Ba2AuCu (space group #160), uniaxial [1-100] strain of +1.2% by DFT-r2SCAN (remark: without LO-TO splitting) => highest optical phonon frequency at Γ 132 cm⁻¹
ScAlO2Cl2 (space group #25) by r²SCAN+D3(BJ) (remark: without LO-TO splitting) => highest optical phonon frequency at Γ 701 cm⁻¹
hexagonal CdTe, [11-20], [1-100] shear strain component = +3% by DFT-PBEsol => ΔE vs. the undeformed cell 1.262 meV per atom, shear stress 0.384 GPa
Nb3WMo4 (space group #123) by PET-MAD-S 1.6 (machine-learned potential) => bulk modulus K 167 GPa